- wurtzite AlN (space group P63mc), Be on Al's site next to Ti on Al's site, charge 0, atom: Be with 4 N at 1.80 to 1.93 Å, part of the defect: r2SCAN ΔSCF (remark: such values missed their lab check, which had only other elements) Be 1s binding energy minus that of beryllium substituting for aluminum in charge state -1 0.68 eV